Calculated properties

ZnV4GeC2 (P-6m2, No. 187), B(C) center, sublattice concentration 1/8 | rVV10 | density of states within about 0.4 eV of the Fermi level: 0.665 states/eV per atom
super-Cmcm indium antimonide, Hf(In) center (site 1 of 2), sublattice concentration 1/12 | DFT (PBEsol) | density of states within about 0.4 eV of the Fermi level: 0.385 states/eV per atom
Sn3Au4 (I-43d, No. 220) | r2SCAN+SOC | density of states within about 0.4 eV of the Fermi level: 0.355 states/eV per atom
Nb5Ta4 (P-3m1, No. 164) | HISS | density of states within about 0.4 eV of the Fermi level: 1.135 states/eV per atom
In3Pd12Hf (P4/mmm, No. 123), Li(Pd) center (site 2 of 5), sublattice concentration 1/24 | DFT (r2SCAN) | density of states within about 0.4 eV of the Fermi level: 0.498 states/eV per atom
Zn4Ni3 (P6_3/m, No. 176), In(Zn) center (next to 9 Ni and 3 Zn), sublattice concentration 1/16 | DFT (r2SCAN) | density of states within about 0.4 eV of the Fermi level: 0.496 states/eV per atom
TiP (I41md) | vdW-DF-C09 | density of states within about 0.4 eV of the Fermi level: 0.889 states/eV per atom | spin polarisation near the Fermi level: -1.98 % | largest spin moment on one atom: 0.306 μB
Mo4W2Ta3 (P-3m1, No. 164), Hf(Ta) center (14-fold site), sublattice concentration 1/12 | r2SCAN+SOC | density of states within about 0.4 eV of the Fermi level: 0.510 states/eV per atom
Mg2ScPd (Cmcm), Ta substituting for Sc, 1 in 6 | DFT (r2SCAN) | density of states within about 0.4 eV of the Fermi level: 0.630 states/eV per atom
Mo3NbS2Se6 (P3m1, No. 156), V(S)^0 center (site 1 of 2), 36-atom simulation cell | rMS-RPBEl | density of states within about 0.4 eV of the Fermi level: 0.294 states/eV per atom
Ni5Si2 (P2/m, No. 10), Au(Ni) center (11-fold site), sublattice concentration 1/20 | hybrid DFT (HSE06) | density of states within about 0.4 eV of the Fermi level: 0.284 states/eV per atom
Ag2AuMg3 (P-3m1, No. 164), V(Mg)^0 center (next to 7 Ag and 1 Au), 36-atom simulation cell | DFT (r2SCAN) | density of states within about 0.4 eV of the Fermi level: 0.269 states/eV per atom
RhSc6Te2 (P31m, No. 157), Sc(Te)^0 center, 27-atom simulation cell | DFT (PBEsol) | density of states within about 0.4 eV of the Fermi level: 1.027 states/eV per atom
InAgAu2Y3Mg2 (Cm, No. 8) | r2SCAN+SOC | density of states within about 0.4 eV of the Fermi level: 0.606 states/eV per atom
Sr2Au4CuSi3 (P-4m2), Ag substituting for Au (site 2 of 3), 1 in 12 | DFT (r2SCAN) | density of states within about 0.4 eV of the Fermi level: 0.329 states/eV per atom
Sr2MgIr4Sb3 (P-4m2) | r2SCAN+SOC | density of states within about 0.4 eV of the Fermi level: 0.484 states/eV per atom